Simulation summary

* Cd3Hg3Mg4S2Se8 (space group Pm): GGA-PBEsol volume 26.9 Å³ per atom